Calculated properties

- orthorhombic Al2InP3 (Imm2, #44): DFT (r2SCAN) density 3.286 g/cm³, mean distance to the nearest neighbour 2.392 Å, lattice constant a 3.962 Å, lattice constant b 11.89 Å, lattice constant c 5.614 Å, mean distance from the P site to its 4 nearest neighbours 2.431 Å